Formula	Symmetry	Case	Functional	Remark	Result
InAlPAs	I212121	neutral F interstitial, 32-atom cell, from the pure elements	r2SCAN	-	E$_{form}$ -2.06 eV
Ru6IrAg	P4/mmm	-	vdW-DF-cx	-	N(E) within ~0.4 eV of E$_{F}$ 1.192 states/eV per atom
HfPt$_{2}$S$_{3}$Se$_{3}$	P3m1, no. 156	-	HSEsol	-	theoretical largest spacing between adjacent energy levels near the Fermi level 0.713 eV; theoretical energy separation between the highest filled and lowest empty states 0.713 eV
Ba2NiCu	R3m	neutral Cu vacancy, 28-atom cell, from the pure elements	HSE06	doubtful: it includes the strain energy of another functional's geometry	E$_{form}$ 0.44 eV
Ca$_{2}$Cu$_{7}$Al$_{3}$	P2/m, no. 10	neutral antisite Al on the Cu sublattice (AlCu) (site 1 of 5), supercell size: 24 atoms, reference: pure elements	HSE06	doubtful: it includes the strain energy of another functional's geometry	E$_{form}$ -0.37 eV
Ti$_{2}$NiAs (100) surface	P2$_{1}$/m, no. 11	film thickness 9.3 Å	r2SCAN+rVV10	-	electron work function 4.22 eV
LiSnBr$_{3}$ (11$\bar{2}$0) surface	R3c, no. 161	film thickness 7.2 Å	HISS	-	theoretical E$_{g}$ 4.03 eV
Ni3Se4O10Cl2	C2/m	-	HSE06	not the ground state	theoretical largest spacing between adjacent energy levels near the Fermi level 4.516 eV; theoretical energy separation between the highest filled and lowest empty states 4.516 eV; largest atomic spin magnetic moment 1.748 μ_B
CuAlSTe	Cc, no. 9	-	N12	-	theoretical E$_{g}$ 1.54 eV
Cu$_{3}$AsS$_{4}$	P$\bar{4}$3m, no. 215	As-site Mg (MgAs), 1 out of 4	vdW-DF-cx	-	N(E) within ~0.4 eV of E$_{F}$ 0.458 states/eV per atom
Al3PAs2	Imm2	-	r2SCAN	-	theoretical E$_{g}$ 1.77 eV
Ru$_{2}$Co$_{3}$Ni$_{2}$ (010) surface	Cm, no. 8	film thickness 3.6 Å	PBEsol+DMFT	-	largest paramagnetic-state d-shell local moment at long times 1.004 μ_B; largest unscreened (instantaneous) d-shell local moment 1.692 μ_B; quasiparticle mass enhancement 2.254
Cs$_{2}$BiF$_{6}$	P$\bar{3}$m1, no. 164	neutral F vacancy (VF), supercell size: 27 atoms, reference: pure elements	r2SCAN+D3(BJ)-ATM+SOC	doubtful: it includes the strain energy of another functional's geometry	E$_{form}$ 1.41 eV
AgAl$_{3}$ (010) surface	Pmmn, no. 59	film thickness 6.0 Å	r2SCAN	-	average nearest-neighbor distance 2.741 Å; slab thickness d between the centres of the outermost atoms 4.060 Å; closest atom–atom distance 2.691 Å
LaPdHg	P31m, no. 157	Pd-site Co (CoPd) (next to 6 Hg and 3 La), 1 out of 9	PET-OMat-S (machine-learned potential)	-	energy of substitution 1.75 eV
Co$_{3}$Ag$_{2}$Cu$_{2}$	I4mm, no. 107	-	HISS	-	magnetic moment per atom 0.88 μ_B/atom